Computed values

- Pt₃PdSi₄ (platinum palladium silicide) (space group Pm, No. 6): PBE shortest distance from Pd to its first shell of neighbours 2.446 Å, longest distance from Pd to its first shell of neighbours 2.931 Å
- HfTaPd2Si4 (space group Pm): r2SCAN shortest distance from Pd to its first shell of neighbours 2.493 Å, longest distance from Pd to its first shell of neighbours 2.850 Å
- Ir₄Pd₄GeSi₇ (space group Pm, No. 6): r2SCAN shortest distance from Pd to its first shell of neighbours 2.410 Å, longest distance from Pd to its first shell of neighbours 3.037 Å
- PtPd₂NiSi₄ (platinum palladium nickel silicide) (space group Pm, No. 6): PBEsol shortest distance from Pd to its first shell of neighbours 2.404 Å, longest distance from Pd to its first shell of neighbours 2.845 Å
- PtPd₂NiGe₄ (platinum palladium nickel germanide) (space group Pm, No. 6): PBE shortest distance from Pd to its first shell of neighbours 2.441 Å, longest distance from Pd to its first shell of neighbours 2.995 Å
- TiPdSi2 (space group P21/m): PBEsol shortest distance from Pd to its first shell of neighbours 2.406 Å, longest distance from Pd to its first shell of neighbours 2.763 Å
- Pd₂Ni₂GeSi₃ (space group Pm, No. 6): PBE shortest distance from Pd to its first shell of neighbours 2.403 Å, longest distance from Pd to its first shell of neighbours 2.902 Å
- PtPdGe₂ (platinum palladium germanide) (space group P2₁/m, No. 11): PBEsol shortest distance from Pd to its first shell of neighbours 2.481 Å, longest distance from Pd to its first shell of neighbours 2.963 Å